Computed values

| Compound | Space group | Case | Theory | Energy of substitution [eV] |
|---|---|---|---|---|
| Au2Cu | #139 | point defect Ni_Au, 1 out of 18 | r2SCAN+rVV10 | 0.43 |